Calculated properties

Al on Hf's site next to Si on Hf's site in HfZrO4 (Pc) (polar orthorhombic phase, Hf and Zr in alternate (001) planes, charge -1, C1 symmetry) was studied in HSE06 at r²SCAN's lattice, where its mean separation of the defect's silicon atom from 4 neighbouring oxygen atoms equals 1.654 Å.
An O atom (bonded to 2 In and 2 Ga; to 1 In and 2 Ga without the defect; 3.18 Å from the defect) at an O vacancy (charge 0; the missing O was bonded to 3 In and 1 Ga; nearest metals Ga at 1.6 Å, In at 2.1 Å, In at 2.6 Å, In at 2.6 Å and Ga at 3.6 Å) in amorphous In-Ga-O with In:Ga = 1:1 was studied in r2SCAN meta-GGA (remark: such values missed their lab check; a learned potential made the glass), where its ¹⁷O C_Q equals -4.31 MHz and its quadrupolar asymmetry equals 0.67.
Within r²SCAN+rVV10, the reaction Si-C + HBr → Si-Br + H-C of one molecule with one Si-C bond in a-SiC:H with 42 at.% H (modeled as Si<sub>40</sub>C<sub>44</sub>H<sub>60</sub>) (at one typical 1.88 Å bond of the attacked SiC4 unit, leaving-group C attached to 2 H and 2 Si, its other bonds at 107°, 108° and 111° to this one) (remark: this method missed its lab check on reaction energies; the glass is a bond-switching model) is found to have a product-state energy with the free molecule plus empty glass as the zero of energy (negative = more stable) of 1.39 eV.
An ordered monolayer of the alcohol C4H10O (R-OH → RO* + ½ H2, R = butyl) on bare Ni(111) surface (5.5 molecules/nm², 2 per cell) was studied in BEEF-vdW on rev-vdW-DF2 geometries (remark: not checked against measurements; uncertain by about 0.2 μB), where its adsorbate-induced shift in the spin moment of the FM slab equals 0.1 μB per molecule.